Computed values

| formula | case | theory | remark | NQCC C_Q for Ga-71 [MHz] | asymmetry η$_{Q}$ of the quadrupole coupling tensor |
|---|---|---|---|---|---|
| a-InGaZnO$_{4}$ (cooling rate 270 K/ps) | Ga atom (bonded to 4 O; 3.13 Å from the defect) at an O vacancy holding one H (charge -1; as H on metal; the missing O was bonded to 1 In, 1 Ga and 2 Zn; nearest metals Ga at 1.9 Å, Zn at 2.1 Å, In at 2.3 Å, Ga at 2.4 Å and Zn at 2.5 Å) | DFT (r2SCAN) | such values missed their lab check; a learned potential made the glass; metals trap two of the electrons, and in HSE06 such forms are almost never as stable as charge +1; the sign means little, as η is near 1 | -19.3 | 0.95 |